compound; space group; method; absorption of a small sphere in water (400 to 700 nm) [μm²/μm³]; absorption of a small sphere in water (700 to 1350 nm) [μm²/μm³]
La3Mg4In4; Immm, no. 71; r2SCAN meta-GGA; 17; 4.0
LaPdZn2Si; Imm2, no. 44; r2SCAN meta-GGA; 22; 5.5
Mn2TiAl; P4/mmm; r2SCAN meta-GGA; 12; 4.2
Ti3Pd12Zn; P4/mmm, no. 123; r2SCAN meta-GGA; 8.6; 2.1